Calculated properties

formula & method & energy barrier measured from the isolated adsorbed reactants [eV] \\
\hline
the reaction CHCHCO* + O* → CCHCO* + OH* on Rh(111) & RPBE//rev-vdW-DF2 & 1.40 \\